| compound | space group | case | method | remark | result |
|---|---|---|---|---|---|
| palladium selenide Pd5Se4 | P21/c | phosphorus incorporated on the selenium sublattice (P_Se) (site 1 of 2), 1 out of 16 | GAM | doubtful: it includes the strain energy of another functional's geometry | substitution energy E_sub 0.30 eV |
| titanium vanadium selenide Ti2VSe6 | C2/m | - | HSE03 | - | largest atomic spin magnetic moment 1.665 Bohr magnetons |